DFT results

## ilmenite-type ZnSiO3 [R-3]
HSE06 results
calculated widest gap near the Fermi level: 5.918 eV
calculated gap between filled and empty levels: 5.918 eV

## Ba2PbB6O12 [R-3], neutral O vacancy (next to 2 B), 42-atom cell
HSE06 results
mean outward shift of the defect site's first shell of neighbours: -0.265 Å
largest shift of a host atom: 0.521 Å